Calculated properties

| compound | space group | system | method | remark | result |
|---|---|---|---|---|---|
| Zr3AlCN | P-3m1 | Ta substituting for Zr (next to 3 C), 1 in 18 | HSE06 | - | near-Fermi-level density of states (DOS, window half-width ≈ 0.4 eV) 0.301 states/eV per atom |
| Ba2Au4GaGe3 | #115 | neutral hydrogen at an interstitial site, 30-atom cell | PBEsol | doubtful: the average over energy may be far from the value at the Fermi level itself, and can even change the other way | near-Fermi-level density of states (DOS, window half-width ≈ 0.4 eV) 0.440 states/eV per atom |
| TiTaNb3C4 | #8 | - | r²SCAN | - | near-Fermi-level density of states (DOS, window half-width ≈ 0.4 eV) 0.399 states/eV per atom; energy relative to the composition-weighted average of TiNb4C4 and TiTa4C4 in their I4/m forms -1.401 meV atom⁻¹ |
| Ca2AgZn3Sn4 | #21 | bismuth-for-tin substitution (site 3 of 3), 1 in 12 | optPBE-vdW | - | near-Fermi-level density of states (DOS, window half-width ≈ 0.4 eV) 0.240 states/eV per atom |
| W2P3 | #12 | sulfur-for-phosphorus substitution (site 1 of 3), 1 in 18 | r2SCAN+SOC | - | near-Fermi-level density of states (DOS, window half-width ≈ 0.4 eV) 0.335 states/eV per atom |
| 6R-TaS2 | - | carbon-for-sulfur substitution (site 3 of 4), 1 in 16 | vdW-DF2 | - | near-Fermi-level density of states (DOS, window half-width ≈ 0.4 eV) 0.476 states/eV per atom |
| K2Mo3As3 | #187 | neutral hydrogen at an interstitial site, 32-atom cell | rev-vdW-DF2 | - | near-Fermi-level density of states (DOS, window half-width ≈ 0.4 eV) 0.468 states/eV per atom |
| Zr3AlN | #63 | hafnium-for-zirconium substitution (14-fold site), 1 in 18 | optB88-vdW | - | near-Fermi-level density of states (DOS, window half-width ≈ 0.4 eV) 0.624 states/eV per atom |
| CaRu2Ga3 | #63 | cobalt-for-ruthenium substitution, 1 in 8 | HSE12s | - | near-Fermi-level density of states (DOS, window half-width ≈ 0.4 eV) 0.406 states/eV per atom |
| BaMgGa | #129 | silver-for-magnesium substitution, 1 in 8 | GAM | - | near-Fermi-level density of states (DOS, window half-width ≈ 0.4 eV) 0.811 states/eV per atom |
| Co3PtNi2 | I41/amd | - | PBEsol | - | near-Fermi-level density of states (DOS, window half-width ≈ 0.4 eV) 1.168 states/eV per atom; spin polarization around the Fermi energy -61.08 %; Voigt–Reuss–Hill shear modulus 116.2 GPa; VRH-averaged elastic modulus E 300.1 GPa; C11 332.0 GPa; C12 185.4 GPa |
| V2MoAl | P42/mmc | W substituting for Mo, 12.5% W | HSE06 | - | near-Fermi-level density of states (DOS, window half-width ≈ 0.4 eV) 0.707 states/eV per atom |
| Sr2MgAu3Al4 | #115 | - | PBEsol | - | near-Fermi-level density of states (DOS, window half-width ≈ 0.4 eV) 0.499 states/eV per atom |
| Au5AgGa2 | #140 | neutral gold vacancy (6-fold site), 32-atom cell | PBEsol | - | near-Fermi-level density of states (DOS, window half-width ≈ 0.4 eV) 0.268 states/eV per atom |
| La4BiAs2Se | #10 | neutral antisite arsenic on the selenium sublattice, 32-atom cell | OFR2 | - | near-Fermi-level density of states (DOS, window half-width ≈ 0.4 eV) 0.296 states/eV per atom |
| Ni6Ga8Al | #148 | - | r²SCAN | - | near-Fermi-level density of states (DOS, window half-width ≈ 0.4 eV) 0.264 states/eV per atom |
| C15 LaRh2 | #227 | - | r²SCAN | doubtful: the average over energy may be far from the value at the Fermi level itself, and can even change the other way | near-Fermi-level density of states (DOS, window half-width ≈ 0.4 eV) 0.668 states/eV per atom |
| ScFe2SnO6 | #146 | - | HSE06 | - | near-Fermi-level density of states (DOS, window half-width ≈ 0.4 eV) 0.026 states/eV per atom; spin polarization around the Fermi energy -16.83 %; maximum spin magnetic moment on a single atom 4.111 μ_B |
| Y2TiMnGa2B | Cm | - | r²SCAN | - | near-Fermi-level density of states (DOS, window half-width ≈ 0.4 eV) 0.561 states/eV per atom; spin polarization around the Fermi energy 0.06 %; Voigt–Reuss–Hill shear modulus 50.02 GPa; VRH-averaged elastic modulus E 124.6 GPa; maximum spin magnetic moment on a single atom 3.118 μ_B; energy relative to the composition-weighted average of Y2Mn2Ga2B and Y2Ti2Ga2B in their C2/m forms -105.6 meV atom⁻¹ |
| Zr4AuSnC2 | #187 | - | HSE06 | - | near-Fermi-level density of states (DOS, window half-width ≈ 0.4 eV) 0.449 states/eV per atom |
| V3Al2C | P4132 | N substituting for C, 1 in 4 | r2SCAN+D3(BJ)-ATM | - | near-Fermi-level density of states (DOS, window half-width ≈ 0.4 eV) 0.492 states/eV per atom |
| MgCu9In2 | C2/m | neutral Cu vacancy (site 2 of 3), 36-atom cell | HSE06 | - | near-Fermi-level density of states (DOS, window half-width ≈ 0.4 eV) 0.290 states/eV per atom |
| YGa3Al2 | #164 | neutral yttrium vacancy, 36-atom cell | HSE06 | doubtful | near-Fermi-level density of states (DOS, window half-width ≈ 0.4 eV) 0.340 states/eV per atom |
| Y2Au2In | #127 | - | r²SCAN | - | near-Fermi-level density of states (DOS, window half-width ≈ 0.4 eV) 0.550 states/eV per atom |